- cubic krypton (space group #225): DFT-LDA (remark: doubtful: it includes the strain energy of another functional's geometry) total energy relative to the hexagonal close-packed (A3) phase -4.14 meV/atom
- cubic xenon (space group #229): r2SCAN+D3(BJ) total energy relative to the hexagonal close-packed (A3) phase 7.92 meV/atom
- bcc Ar (space group Im-3m): r2SCAN+D3(BJ) total energy relative to the hexagonal close-packed (A3) phase 4.92 meV/atom